DFT results

[HSE06] hexagonal Co1 Te1 (P63/mmc, No. 194): density of states within about 0.4 eV of the Fermi level = 0.368 states/eV per atom
[OFR2] tetragonal Bi1 In1 O2 Sc1 (I4mm, No. 107): density of states within about 0.4 eV of the Fermi level = 0.204 states/eV per atom
[PBEsol] Ca2Sn3As (Cm): density of states within about 0.4 eV of the Fermi level = 0.422 states/eV per atom, highest zone-centre vibration of the computed cell = 215.9 cm⁻¹, energy of mixing from CaSn2 and CaAs2 in the Cmcm structure = 2.936 meV/atom
[r²SCAN] tetragonal Al1 Pt1 (P4/mmm, No. 123): density of states within about 0.4 eV of the Fermi level = 0.316 states/eV per atom, highest zone-centre vibration of the computed cell = 288.4 cm⁻¹
[r²SCAN] tetragonal Al6 Nb1 Ni4 Ta1 (I4/mmm, No. 139): density of states within about 0.4 eV of the Fermi level = 0.406 states/eV per atom
[r²SCAN] ScGa2 (P21/m): density of states within about 0.4 eV of the Fermi level = 0.531 states/eV per atom, highest zone-centre vibration of the computed cell = 275.0 cm⁻¹
[r²SCAN+rVV10] orthorhombic Co6 Hf1 Sn3 Zr2 (Immm, No. 71): density of states within about 0.4 eV of the Fermi level = 0.253 states/eV per atom, spin polarisation near the Fermi level = 54.84 %, largest spin moment on one atom = 1.226 μB
[optPBE-vdW] orthorhombic Au3 Ba1 Pt2 (Cmmm, No. 65): density of states within about 0.4 eV of the Fermi level = 0.353 states/eV per atom, highest zone-centre vibration of the computed cell = 172.0 cm⁻¹
[HSE06] SrNiSi3 (Fmm2): density of states within about 0.4 eV of the Fermi level = 0.249 states/eV per atom
[r²SCAN] orthorhombic Ag2 Ga1 Zn1 (Fmmm, No. 69): density of states within about 0.4 eV of the Fermi level = 0.276 states/eV per atom, highest zone-centre vibration of the computed cell = 176.6 cm⁻¹
[PBEsol] tetragonal C2 La2 Si1 Sn1 Y4 (I4/mmm, No. 139): density of states within about 0.4 eV of the Fermi level = 0.472 states/eV per atom, shear modulus (Hill average) = 55.26 GPa, Young's modulus (Hill average) = 134.9 GPa, highest zone-centre vibration of the computed cell = 468.2 cm⁻¹, Poisson's ratio (Hill average) = 0.220, longitudinal speed of sound in a polycrystal = 5.230 km/s
[HSE06] orthorhombic Ga1 Mn2 Si1 (Immm, No. 71): density of states within about 0.4 eV of the Fermi level = 0.464 states/eV per atom, spin polarisation near the Fermi level = -39.08 %, largest spin moment on one atom = 4.138 μB